Computed values

## SiO2 (space group Cc)
DFT-r2SCAN results
powder d_eff: 0.27 pm/V
largest nonlinear optical coefficient d with fundamental and second harmonic polarised in the same direction: 0.45 pm/V
Miller's delta: 0.178 pm/V